Simulation summary

1. (112) tetragonal Rb2TeI6 surface (P4/mnc, #128), terminated by half a plane of I over half a plane of I and I, from the bulk band edges: r²SCAN+rVV10 electron affinity χ 4.5 eV
2. (001) Ag2SiO3 surface (P2_12_12_1, #19), terminated by Ag over O, from the bulk band edges: HSE06 electron affinity χ 3.9 eV
3. CuMgInTe3 (Cm), (010) surface, ending in CuMgInTe3 over CuMgInTe3, from the bulk band edges: r²SCAN+rVV10 electron affinity χ 4.0 eV
4. (001) CrCuP2Se6 surface (C2, #5), terminated by 3 Se over P, from the bulk band edges: r²SCAN+rVV10 electron affinity χ 4.5 eV
5. (001) BiLaSrBaO6 surface (P-1, #2), terminated by 2 O over LaBi, from the bulk band edges: r²SCAN electron affinity χ 2.8 eV
6. (001) AlIn3Sb4 surface (I-42m, #121), terminated by half a plane of In over 2 Sb, from the bulk band edges: HSE06 electron affinity χ 3.8 eV
7. (011) ScCuBaS3 surface (Cmcm, #63), terminated by Cu over 2 S, from the bulk band edges: HSE06 electron affinity χ 3.9 eV
8. (10-10) HgK6Se4 surface (P6_3mc, #186), terminated by K over 2 K, from the bulk band edges: r²SCAN+rVV10 electron affinity χ 1.4 eV
9. (10-11) huntite-type HoAl3B4O12 surface, terminated by O over O and Al, from the bulk band edges: r²SCAN (remark: 4f levels left out) electron affinity χ 1.8 eV
10. (110) Ta2ZnN4 surface (Fd-3m, #227), terminated by half a plane of Ta over N, from the bulk band edges: r²SCAN electron affinity χ 3.5 eV
11. (101) InNi2Zr2Sb surface (I-42d, #122), terminated by Ni over ZrSb, from the bulk band edges: HSE06 electron affinity χ 3.7 eV
12. (111) CuYO3 surface (Pbcm, #57), terminated by O over CuO2, from the bulk band edges: HSE06 electron affinity χ 4.7 eV